Simulation summary

MgSiAsP (I2_12_12_1), point defect V_Si by r²SCAN with HSE06 band edges (remark: further charges may be stable) => transition level above valence band (+2/+1) 0.68 eV, transition level below conduction band (+2/+1) 1.21 eV, transition level above valence band (+1/0) 0.73 eV, transition level below conduction band (+1/0) 1.16 eV, transition level above valence band (0/-2) 1.79 eV, transition level below conduction band (0/-2) 0.10 eV
BaSn2O3(010) slab (C2/c), Ba-terminated, with O beneath by r2SCAN => outer atoms move out from slab middle (Ba) -0.25 Å
SrGe2I6 (C2/m) by r²SCAN+rVV10 => volume 39.1 Å³/atom
Cs3B6H12Se4Br (P6_3mc), point defect V_Br, in equilibrium with the phases into which the crystal would decompose by r²SCAN with HSE06 band edges => formation energy with Fermi level at valence band top (charge +1) -1.09 eV, formation energy with Fermi level at valence band top (charge 0) 3.09 eV, formation energy with Fermi level at valence band top (charge -1) 8.85 eV
Cd2ZnSe3 (Imm2), point defect Li_Zn, in the growth that favours it most by r²SCAN+rVV10 with HSE06 band edges (remark: further charges may be stable) => formation energy with Fermi level in mid gap 0.27 eV
MgCo2B2(001) slab (I4/mmm), B-terminated, with 2 Co beneath by r2SCAN => work function 5.18 eV
ScSbSe3 (P2_1/m), point defect Te_Sb by r²SCAN+rVV10 with HSE06 band edges => unpaired electrons (charge +1) 0.00, unpaired electrons (charge 0) 1, unpaired electrons (charge -1) 0.00
Sc5HfN4 (C2/m) by r2SCAN => nearest neighbours (Sc–N) 2.19 Å, nearest neighbours (Hf–N) 2.25 Å
BaZn2O3 (Immm), point defect V_O, site 4j at 0.5 0 0.21 by r²SCAN with HSE06 band edges (remark: further charges may be stable) => zero phonon line (hole capture at charge 0) 2.27 eV, relaxation energy (hole capture at charge 0) 1.12 eV, mean phonon energy (hole capture at charge 0) 35 meV, lower bound on the Huang Rhys factor (hole capture at charge 0) 31.9, classical barrier to nonradiative capture (hole capture at charge 0) 0.29 eV, emission peak if radiative (hole capture at charge 0) 1.15 eV
ErNi4Au(100) slab (F-43m), terminated by a half-occupied layer of Au, with 2 Ni beneath by r2SCAN (remark: 4f moments left out) => moment within spheres of topmost atoms (Ni) 0.53 μB
beta-CaP2O6(001) slab, O-terminated, with PO2 and O beneath, from the bulk band edges by HSE06 => ionization energy 10.70 eV
Cd3SiO5 (P4/nmm), point defect V_O, site 2c at 0.25 0.25 0.89 by DD-RSH-CAM (remark: further charges may be stable) => transition level above valence band (+2/0) 2.95 eV, transition level below conduction band (+2/0) 0.78 eV
Cs2Mn3Te4 (Ibam), (001) surface, ending in half a plane of Cs over 2 Te, from the bulk band edges by HSE06 => ionization energy 2.91 eV
NbWSeS3(001) slab (Pm), Se-terminated, with S beneath and, on the other side, S-terminated, with S and NbW beneath by r²SCAN+rVV10 => mean surface energy 0.21 J/m², cleavage energy 25.9 meV/Å², mean tensile surface stress averaged over directions -0.1 N/m
BeB2C2(231) slab (Pmmn), BeB4-terminated, with BeC4 and BeB4 beneath by r2SCAN => outer atoms move out from slab middle (Be) -0.34 Å
In2AlN3 (Cmc21), interstitial H by DD-RSH-CAM => transition level above valence band (+1/0) 2.30 eV, transition level below conduction band (+1/0) 0.02 eV